DFT results

Within HSE06, an As dangling-bond centre with one As, one Ga and one In neighbour near the interface of Al2O3 and As-terminated In0.5Ga0.5As(001) (1.3 Å inside In0.5Ga0.5As from interface 2, where its bottom As-terminated (001) surface meets Al2O3) (remark: one site in one model; one charge is only metastable; this method failed its lab check on Si and SiC) is found to have a (0/-1) charge transition level above the VBM of In0.5Ga0.5As of -0.17 eV.